First-principles data

* monoclinic CoCu2Al4 (space group C2/m): r2SCAN shortest interatomic distance d_min 2.481 Å
* monoclinic RuCoSi2 (space group P2_1): PBEsol shortest interatomic distance d_min 2.305 Å
* monoclinic K2VBr6 (space group C2/m): HSE06 shortest interatomic distance d_min 2.433 Å
* monoclinic Y3Ag2Si4 (space group C2/m): r2SCAN shortest interatomic distance d_min 2.348 Å
* monoclinic Sr5Ca2 (space group C2/m): r2SCAN shortest interatomic distance d_min 4.138 Å
* monoclinic ordered GaP0.5Sb0.5 (space group Cm): HSE06 shortest interatomic distance d_min 2.362 Å
* monoclinic Sr3Cr2O8 (space group C2): r2SCAN shortest interatomic distance d_min 1.679 Å
* NaMn3O6 (space group C2/m): r2SCAN shortest interatomic distance d_min 1.905 Å